First-principles data

Crystal, Space group, System, Functional, Formation energy [eV/atom]
PaBi, Fm-3m, no spin, DFT-r2SCAN, -0.13
Nb3HfC3N, #123, -, DFT-r2SCAN, -0.96